Computed values

tin hypothiodiphosphate (Sn2P2S6) in P2_1/c by HSE06 => calculated smallest valence-to-conduction band separation at the same k-point 2.39 eV, calculated fundamental gap including spin–orbit effects 2.19 eV
Li2(OH)I in Pnma by HSE06 => calculated bandgap 5.53 eV
Gd2MgTe4 in Fd-3m, transition: Néel by r2SCAN fit to orders => paramagnetic Curie temperature θp by total-energy mapping of magnetic orders -10 K
tetragonal antiperovskite Cr3AsN by r2SCAN => calculated bandgap 0.00 eV